DFT results

| Formula | Case | Method | Remark | Result |
|---|---|---|---|---|
| amorphous InGaZnO4 of low density (4.75 g/cm³) | Ga atom (bonded to 4 O at 1.82 to 1.87 Å), defect-free, quenched sample 4 | r2SCAN with semicore states | such values missed their lab check; a learned potential made the glass | quadrupole coupling C_Q of ⁷¹Ga 11.1 MHz |
| amorphous Ga2O3 | Ga atom (bonded to 4 O; 3.94 Å from the defect) at interstitial H (charge -1; as H on metal; nearest metals Ga at 1.6 Å, Ga at 1.7 Å, Ga at 2.5 Å, Ga at 2.6 Å and Ga at 3.2 Å) | LAK on r2SCAN geometries | such values missed their lab check; a learned potential made the glass; usually not the lowest form at this charge | quadrupole coupling C_Q of ⁷¹Ga 17.8 MHz |
| Ga-Zn-O in the amorphous phase (Ga:Zn at. ratio 2:1) | Ga atom (bonded to 4 O; 3.24 Å from the defect) at interstitial H (charge -1; as H on metal; nearest metals Ga at 1.7 Å, Ga at 1.8 Å, Ga at 3.2 Å, Ga at 3.3 Å and Ga at 3.6 Å) | r2SCAN | such values missed their lab check; a learned potential made the glass; usually not the lowest form at this charge; includes a lasting rearrangement of the glass | quadrupole coupling C_Q of ⁷¹Ga 14.9 MHz; field-gradient asymmetry η 0.30 |
| Ga-Zn-O in the amorphous phase (Ga:Zn at. ratio 5:1) | Ga atom (neighbours O at 1.90, 1.92, 1.93, 1.95 and 2.00 Å; nearest metal Ga at 2.89 Å; 2.28 Å from the defect) at an O vacancy (charge +2; the missing O was bonded to 1 Ga and 2 Zn; nearest metals Ga at 2.3 Å, Zn at 2.9 Å, Ga at 2.9 Å, Zn at 2.9 Å and Ga at 3.3 Å) | LAK on r2SCAN geometries | such values missed their lab check; a learned potential made the glass | quadrupole coupling C_Q of ⁷¹Ga 24.5 MHz; field-gradient asymmetry η 0.42 |
| a-InGaZnO (In:Ga:Zn = 1:3:2) | Ga atom (neighbours O at 1.78, 1.82, 1.86 and 1.88 Å; nearest metal Ga at 3.07 Å; 2.3 Å from the defect) at interstitial H (charge +1; as a hydroxyl; nearest metals Ga at 2.3 Å, Zn at 2.4 Å, Zn at 2.7 Å, Zn at 2.7 Å and Ga at 3.2 Å) | r2SCAN | such values missed their lab check; a learned potential made the glass | quadrupole coupling C_Q of ⁷¹Ga -15.2 MHz; field-gradient asymmetry η 0.74 |
| a-InGaZnO (In:Ga:Zn = 1:2:1) | Ga atom (neighbours O at 1.84, 1.85 and 1.92 Å; H at 1.58 Å; nearest metal Zn at 3.00 Å; 1.58 Å from the defect) at interstitial H (charge -1; as H on metal; nearest metals Ga at 1.6 Å, Zn at 2.1 Å, Ga at 2.7 Å, Ga at 3.1 Å and Ga at 3.2 Å) | LAK on r2SCAN geometries | such values missed their lab check; a learned potential made the glass; usually not the lowest form at this charge; includes a lasting rearrangement of the glass | quadrupole coupling C_Q of ⁷¹Ga -23.0 MHz; field-gradient asymmetry η 0.82 |
| amorphous In-Ga-Zn oxide (In:Ga:Zn = 4:1:1) | Ga atom (bonded to 4 O; to 5 O without the defect; 2.95 Å from the defect) at an O vacancy holding one H (charge -1; as H on metal; the missing O was bonded to 1 In and 2 Ga; nearest metals Zn at 1.7 Å, In at 1.8 Å, In at 2.3 Å, In at 2.4 Å and Ga at 3.5 Å) | r2SCAN | such values missed their lab check; a learned potential made the glass; metals trap two of the electrons, and in HSE06 such forms are almost never as stable as charge +1 | quadrupole coupling C_Q of ⁷¹Ga 22.5 MHz; field-gradient asymmetry η 0.59 |
| a-InGaZnO (In:Ga:Zn = 2:1:2) | Ga atom (bonded to 4 O; 3.36 Å from the defect) at interstitial H (charge -1; as H on metal; nearest metals Zn at 1.5 Å, Zn at 1.9 Å, Zn at 2.3 Å, In at 2.7 Å and Zn at 3.3 Å) | HSE06 on r2SCAN geometries | such values missed their lab check; a learned potential made the glass; usually not the lowest form at this charge; includes a lasting rearrangement of the glass; the sign means little, as η is near 1 | quadrupole coupling C_Q of ⁷¹Ga -9.0 MHz |
| a-InGaZnO (In:Ga:Zn = 2:1:1) | Ga atom (bonded to 4 O; 2.70 Å from the defect) at interstitial H (charge -1; as H on metal; nearest metals Zn at 1.6 Å, In at 2.1 Å, Ga at 2.7 Å, Zn at 2.8 Å and In at 3.2 Å) | r2SCAN | such values missed their lab check; a learned potential made the glass; usually not the lowest form at this charge | quadrupole coupling C_Q of ⁷¹Ga 13.9 MHz; field-gradient asymmetry η 0.38 |
| Ga-Zn-O in the amorphous phase (Ga:Zn at. ratio 1:5) | Ga atom (bonded to 4 O; 3.25 Å from the defect) at interstitial H (charge -1; as a hydroxyl; nearest metals Zn at 2.4 Å, Zn at 2.4 Å, Zn at 2.4 Å, Ga at 2.9 Å and Zn at 2.9 Å) | r2SCAN | such values missed their lab check; a learned potential made the glass; metals trap two of the electrons, and in HSE06 such forms are almost never as stable as charge +1 | quadrupole coupling C_Q of ⁷¹Ga 10.7 MHz; field-gradient asymmetry η 0.70 |